formula & space group & case & method & remark & fault energy [mJ/m²] \\
\hline
cadmium(II) sulfide (CdS) & P6$_{3}$mc & (10-10) inversion domain boundary with the IDB* structure, ε$_{zz}$ = +3% (z ∥ plane normal), enthalpy at the corresponding fixed σ$_{zz}$ & LDA on r²SCAN geometries & not checked against measurements & 97.6 \\
I2 stacking fault on (0001) in a random wurtzite Ga0.25In0.75N alloy & - & unsegregated & HSE06 on r²SCAN geometries & the same calculation in r2SCAN missed its lab check & 93.9 \\
CdSe & F-43m & inclusion of four hexagonally stacked layers on (111), both faces together & PBEsol on r²SCAN geometries & not checked against measurements & 6.6 \\
niobium metal (Nb) & Im-3m & coherent (112) twin boundary, laterally displaced from the ideal structure & RPBE on r²SCAN geometries & not checked against measurements & 235 \\
boron arsenide (BAs) & F-43m & (111) ISF, ε$_{xx}$ = ε$_{yy}$ = +2%, with x and y in the plane & r2SCAN meta-GGA & not checked against measurements & 102 \\
beryllia (BeO) & P6$_{3}$mc & (0001) intrinsic stacking fault with ...ABABCACA... stacking, ε$_{xx}$ = ε$_{yy}$ = +2%, with x and y in the plane & HSE06 on r²SCAN geometries & not checked against measurements & 115 \\
ZnS & F-43m & intrinsic stacking fault on (111), with 10×10²⁰ free holes per cm³ & HSE06 on r²SCAN geometries & not checked against measurements; the cell has little or no gap & 5.7 \\
hafnium (Hf) & P6$_{3}$/mmc & (0001) I1 intrinsic stacking fault, ε$_{⊥}$ = −3% (tension positive), energies as enthalpies at the resulting constant normal stress & PBEsol on r²SCAN geometries & not checked against measurements & 218 \\